Calculated properties

crystal; space group; theory; result; expt.
HfTaB4; Immm, No. 71; DFT (r2SCAN); ρλ product along the least favorable axis 10.3 ×10⁻¹⁶ Ω m²; -
Mg7In2Ga; P3m1; DFT (r2SCAN); bulk modulus 43 GPa; -
Zr4FeNiAs2; Pm, No. 6; DFT (r2SCAN); "mean Bader basin volume V_Bader of Zr 15.2 Å^3; mean Bader basin volume V_Bader of Fe 18.7 Å^3; mean Bader basin volume V_Bader of Ni 18.5 Å^3; mean Bader basin volume V_Bader of As 22.5 Å^3"; -
Ba2Pd4InAs3; P-4m2, No. 115; DFT (r2SCAN); "magnitude of the In quadrupole coupling constant 106 MHz; highest ν_NQR(In) 17.7 MHz"; -
Ca2Ni3Rh; R-3m; DFT (r2SCAN); "imaginary dielectric function ε2 (interband only) at 0.5 eV 81; imaginary dielectric function ε2 (interband only) at 0.75 eV 55; imaginary dielectric function ε2 (interband only) at 1 eV 55; imaginary dielectric function ε2 (interband only) at 1.25 eV 34; imaginary dielectric function ε2 (interband only) at 1.5 eV 26; imaginary dielectric function ε2 (interband only) at 2 eV 15"; -
Sc(NO3)3; P21/c, No. 14; r2SCAN+rVV10; "hull distance 0.0 meV per atom; energy of cohesion 4.41 eV per atom; crystal density 2.66 g/cm^3"; Sc(NO3)3 (phase not stated): density = 2.448 g/cm³
Y2Cu4Ga3Al; P-4m2, No. 115; DFT (r2SCAN); "CIE L* 75; a* value 16; b* coordinate in CIELAB colour space 8; chroma C* 18"; -
Ca2InBi3; C2/c, No. 15; r2SCAN+rVV10; DOS at the Fermi level (SOC included) 0.45 per eV per atom; -